{"compound": "YNi2Pt3", "space_group": "P6/mmm", "method": "r2SCAN meta-GGA", "volume per atom [Å^3/atom]": 16.2}
{"compound": "N2O2S2Se", "space_group": "C2/c", "method": "r2SCAN+rVV10", "volume per atom [Å^3/atom]": 17.4}
{"compound": "Am3NbO7", "space_group": "P-1", "method": "r2SCAN meta-GGA", "volume per atom [Å^3/atom]": 14.2}
{"compound": "CuO20Ru4Sr10", "space_group": "I4/m", "method": "r2SCAN+U", "volume per atom [Å^3/atom]": 13.7}